- gas-phase silylation reaction HfI4 + SiH2Cl2 → Hf(SiHCl2)I3 + HI: ωB97X-D3(BJ) (remark: an atom bridges the metal and another atom in the product) reaction entropy ΔSr (298 K, 1 bar) 6.9 J/(mol K), ZPE contribution to the enthalpy of reaction -9.0 kJ mol⁻¹
- monoclinic HfO2 [P21/c], S on O's site next to a vacancy of O, charge -2, on the O site with 3 Hf at 2.04 to 2.14 Å, atom: Hf with 5 O at 2.08 to 2.24 Å and 1 S at 2.41 Å, 2.1 Å from the defect: r2SCAN ΔSCF (remark: such values missed their lab check, which had only other elements; the frozen core may make Hf's shifts 10 to 20% too large; less sure, as charge may have moved towards the hole) change in hafnium 4f binding energy from its perfect-crystal value -2.05 eV, final-state contribution to the Hf 4f core-level shift relative to the perfect crystal -1.16 eV
- aqueous oxidation of the Si-Si bond of SiF-Si at a corner of a ten-atom cage cut from silicon and capped with H, as on a (111) face (a cluster model of silicon) by H2O2 with F⁻, extra explicit H2O: 3, etchant: 1 M and preassociated, oxidation: multistep: ωB97M-V/SMD//B3LYP-D4 (remark: this method missed its lab check; the change with temperature is unreliable) activation free energy at 80 °C (largest rise from the reactants or any earlier minimum) 82.5 kJ mol⁻¹, log10 k (Eyring, per bond, k in s⁻¹, 80 °C, 1 M preassociated etchant) 0.7
- Re adatom on Co(0001): RPBE (remark: the same calculation in r2SCAN+rVV10 missed its lab check on barriers) activation energy for adatom hopping along the easiest direction 0.275 eV
- C [Fd-3m], Ni on C's site, charge -1, spin 3/2, about Td symmetry, nucleus: C with 4 C at 1.52 to 1.54 Å, 5.05 Å from the atom with the most spin, mean of 12 alike: PBEsol on HSE06 geometries ¹³C isotropic hyperfine parameter a_iso 1.20 MHz, dipolar ¹³C hyperfine coupling constant T (A∥ = a_iso + 2T) 0.33 MHz, local spin population from Voronoi analysis 0.005 electrons
- bare rutile TiO2(110), ordered monolayer of the phosphonic acid C2H7O3P (R-PO(OH)2 → RPO3H* + H*, R = ethyl, H* on a surface anion): rev-vdW-DF2 (remark: not checked against measurements; sensitive to the slab's thickness; a small difference, which magnifies errors; at one density or more, protons moved, so the layer isn't quite the equation's product) reaction energy ΔEr per molecule inserted into the monolayer (from 2.61 to 3.49 molecules/nm², negative if downhill) -1.8 eV
- amorphous In-Ga-O with In:Ga = 1:5, O atom (bonded to 3 Ga; 2.83 Å from the defect) at an O vacancy holding two H (charge +2; as one H on metal and a hydroxyl; the missing O was bonded to 3 Ga; nearest metals Ga at 1.9 Å, Ga at 1.9 Å, Ga at 3.1 Å, Ga at 3.8 Å and Ga at 3.9 Å): HSE06 on r2SCAN geometries (remark: such values missed their lab check; a learned potential made the glass) NQCC C_Q for ¹⁷O 3.94 MHz
- bare Ru(0001), band of the antisymmetric C-H stretch of CH3 bonded to C (4 modes per cell) at the reacting site after the step ZnEt* → Zn* + Et* (earlier: ZnEt2 dissociates at its bond to Et), 1.0 nm² cell: r2SCAN+rVV10 (remark: such values missed their lab check in r2SCAN+rVV10; the product may have lower forms) ω_harm (intensity-weighted mean) 3063 cm⁻¹, 0→1 transition wavenumber (Morse oscillator estimate) 2928 cm⁻¹, harmonic wavenumber ν̃ of the deuterated analogue (D instead of H) 2266 cm⁻¹
- gaseous Zr(NEt2), name: (diethylamido)zirconium: binary-encounter-Bethe (BEB) theory on G0W0 levels//ωB97X-D3(BJ) (remark: not checked against measurements; a ground state's spin is unsure) Maxwellian-averaged ionization rate coefficient at an electron temperature of 2 eV 4.6e-15 m³/s, Maxwellian-averaged ionization rate coefficient at an electron temperature of 3 eV 1.8e-14 m³/s, Maxwellian-averaged ionization rate coefficient at an electron temperature of 5 eV 6.2e-14 m³/s, Maxwellian-averaged ionization rate coefficient at an electron temperature of 10 eV 2.1e-13 m³/s
- non-crystalline InGaZnO4, O atom (of a hydroxyl; neighbours In at 2.15 Å (which has 5 O), In at 2.20 Å (6 O); H at 0.983 Å; 0.98 Å from the defect) at an O vacancy holding two H (charge 0; as one H on metal and a hydroxyl; the missing O was bonded to 3 In; nearest metals In at 2.0 Å, In at 2.2 Å, In at 2.3 Å, Zn at 3.0 Å and In at 3.2 Å): r²SCAN (remark: such values missed their lab check; a learned potential made the glass; includes a lasting rearrangement of the glass; the sign means little, as η is near 1) NQCC C_Q for ¹⁷O 4.70 MHz, electric field gradient asymmetry parameter 0.99
- unsupported 6-cation-layer Hf0.5Zr0.5O2 (111) slab cleaved from the monoclinic P21/c phase, layer-ordered Hf/Zr, no adsorbates, 1 Sr on Hf sites with 1 O vacancy per 49 Å² cell, dopants in the middle layers: r2SCAN on r2SCAN+rVV10 geometries (remark: not checked against measurements) dopant formation energy with rock-salt SrO as source and monoclinic HfO2 as sink 1.418 eV per Sr, absolute difference in vacuum-level step between the doped and undoped films 0.35 eV
- gaseous N-methylmethanimine (MeNCH2), C atom (bonded to 3 H and N), gas phase, single molecule: all-electron r2SCAN ΔSCF on r2SCAN+rVV10 geometries C 1s chemical shift referenced to the carbon atom bonded to 4 H in the free CH4 molecule 0.75 eV
- α-aluminum(III) oxide, La replacing Al paired with Hf replacing Al, charge +1, atom: O with 2 Al at 1.86 to 1.87 Å, 1 Hf at 2.07 Å and 1 La at 2.55 Å, 2.1 Å from the defect: HSE06 ΔSCF on r2SCAN geometries (remark: such values missed their lab check) change in oxygen 1s binding energy from its perfect-crystal value 0.04 eV
- amorphous Ga-Zn-O with Ga:Zn = 2:1, O atom (neighbours Ga at 1.81 Å (which has 4 O), Ga at 1.85 Å (4 O), Ga at 2.17 Å (4 O); 2.59 Å from the defect) at an O vacancy with one H 2.6 Å away (charge -1; as H on metal; the missing O was bonded to 3 Ga; the metals nearest to the vacant site are Ga at 1.4 Å, Ga at 1.6 Å, Ga at 2.2 Å, Ga at 3.4 Å and Zn at 3.4 Å): r²SCAN (remark: not checked against measurements; a learned potential made the glass; metals trap two of the electrons; without the cell's charged background, about 0.2 eV higher per unit of positive charge; with the core hole its sign may differ) ΔEB(O 1s, initial state) with respect to the pristine-film O average -0.17 eV, initial-state oxygen 1s core-electron binding energy minus that of the same atom without the defect -1.10 eV
- zinc-blende indium monophosphide [F-43m, cubic], vacant P site paired with Si replacing In, spin-1/2 center with charge +1, near-Cs symmetry: DD-PBE0 on HSE06 geometries total spin population on the In atoms 0.18 electrons, total spin population on the P atoms 0.33 electrons, total spin population on the Si atoms 0.49 electrons
- α-cristobalite SiO2(101) surface with 4.9 single silanol groups/nm², reaction O-InMe2* + tBuOH → O-InMe(OtBu)* + CH4 (co-reactant's ligand exchange; following O-H* + InMe3 → O-InMe2* + CH4; the grafted In is bonded to one O and one OH of the surface), simulation cell of area 1.63 nm²: r2SCAN+rVV10 lower limit for the imaginary reaction-coordinate frequency of the activated complex 1097 cm⁻¹
- RuO4/monolayer WS2, freestanding, adsorbed without dissociation, 0.72/nm²: r2SCAN+rVV10 (remark: not checked against measurements) energy of adsorption, negative when adsorption is favorable -0.40 eV
- amorphous Al2O3 on amorphous InGaZnO4, Ga atom (bonded to 3 O at 1.87 to 1.96 Å and 1 Zn at 2.45 Å; 1.5 Å from the defect's centre; 0.5 Å into the amorphous InGaZnO4 from the interface) at an O vacancy (charge 0; 0.2 Å into the amorphous InGaZnO4 from the interface) in a stack: HSE06 ΔSCF (remark: atoms' shifts narrowly missed their lab check; one small model of the interface) EB − ⟨EB⟩ for Ga 2p (average taken inside the amorphous InGaZnO4 without the defect) -0.95 eV
- HfSiO4 [I41/amd], Er on Hf's site: DD-RSH-CAM nearest-neighbour distance dNN of Er (neighbour: O), charge +1 2.13 Å, off-centre displacement of the Er atom at charge +1 0.22 Å, nearest-neighbour distance dNN of Er (neighbour: O), charge 0 2.15 Å, off-centre displacement of the Er atom at charge 0 0.11 Å, nearest-neighbour distance dNN of Er (neighbour: O), charge -1 2.23 Å, off-centre displacement of the Er atom at charge -1 0.00 Å
- Ga vacancy point defect near the junction of GaN(0001) and Al0.25Ga0.75N lattice-coherent with it in the plane, d = 3.5 Å into Al0.25Ga0.75N from interface 2, (000-1) N-face of GaN abutting Al0.25Ga0.75N, NN: 4 N: r²SCAN (remark: one site in one model; one charge is only metastable; the defect moves or rebonds away from this site; includes a wider rearrangement of the stack; a broken-symmetry spin state; the same calculation in HSE06 missed its lab check) thermodynamic charge-state transition energy (+2/+1) from the valence band top of GaN -0.45 eV
- O_i close to the Si(110)–SiO2 boundary, depth of 4.8 Å in amorphous SiO2 from interface 1, 2 Si neighbor(s) in charge state 0, 2 Si neighbor(s) in charge state -2: HSE (remark: one site in one model; the defect moves or rebonds away from this site; its depth differs with its charge) net spin moment of the cell at charge -2 0.00 Bohr magnetons, d_min of the O atom (bond to Si, q = -2) 1.638 Å, intrinsic atomic orbital (IAO) partial charge of O in charge state -2 -0.93 e
- In2O3:Mo (Ia-3, [Mo] = 4.8×10²⁰ cm⁻³, 1.56% of In sites), uncharged dopants in a regular array, each next to 6 oxygen atoms, r2SCAN lattice as before doping, point symmetry -3 at the dopant, SOC ignored: r²SCAN (remark: not checked against measurements; another form is close in energy, and other methods may prefer it; dopant states pin the Fermi level, so the carrier count is an estimate) Fermi level relative to the conduction band minimum 0.487 eV
- Sc,Mo-codoped polar orthorhombic HfO2 (Pca2₁) with 6.25% Sc and 3.12% Mo on the cation sites, fully relaxed Hf29Sc2MoO64 supercell, one special quasi-random structure: r2SCAN+rVV10 mass density ρ 10.043 g cm⁻³, effective IR-active phonon frequency 307 cm⁻¹
- RhF2 on Al/Rh-terminated RhAl(110) with 3.0 preadsorbed Cl atoms/nm², A = 1.01 nm²: rev-vdW-DF2 adsorbate net charge from Bader charge analysis -1.25 e, change in work function due to adsorption 0.06 eV, highest unscaled harmonic adsorbate frequency ω_max 442 cm⁻¹